Calculations on Ti3VAl2N2 (P3m1) with GGA-PBEsol yield a net magnetization of 0.0 μB/atom. Calculations on CaHgTi2O6 (Cmcm, No. 63) with r2SCANh yield an E_form of -2.8 eV atom⁻¹. With r2SCAN+rVV10, we obtain for VSbO4 (I41/amd, No. 141) a mean atomic volume of 13 Å³/atom. Calculations on Cs2In2TeS3 (C2/c, No. 15) with Meep, on r2SCAN+rVV10 with the gap of HSE06 yield a wire-grid polarizer extinction ratio at 193 nm of 33.6 dB and a 193 nm transmittance as a wire-grid polarizer of 25 %. With r2SCAN meta-GGA, we obtain for wolframite-type MnMoO4 (P2/c) a net magnetization of 0.0 μB/atom. Calculations on KSc(CN2)2 (Pbcn, No. 60) with r2SCAN meta-GGA yield a mean atomic volume of 14 Å³/atom. With Boltzmann equation in r2SCAN, we obtain for KNa5V2O2S6 (P21/m, No. 11) (temperature: 300) an average phonon broadening relative to mode frequency at 300 K from the BTE with the r2SCAN functional of 8.57 %. With r2SCAN+rVV10, we obtain for Na3SnCl7 (Cm) a net magnetization of 0.0 μB/atom. With r2SCAN+rVV10, we obtain for InGaHf3N3SeCl (P-3, No. 147) a D_calc of 8.34 g cm⁻³, a ΔE vs. competing phases of 43 meV atom⁻¹, an energy of cohesion of 6.01 eV atom⁻¹ and a density of states at the Fermi level of 0.11 per eV per atom. Calculations on InSiAsO6 (P42nm) with HSE06 hybrid DFT yield a net magnetization of 0.0 μB/atom. Calculations on CsCdSb (P63/mmc) with r2SCAN+rVV10 yield a mean atomic volume of 40 Å³/atom. Calculations on GeTe2S8O18F6 (P-1) with G₀W₀@r2SCAN, before the exciton yield a calculated G0W0 band gap without excitonic effects of 3.86 eV.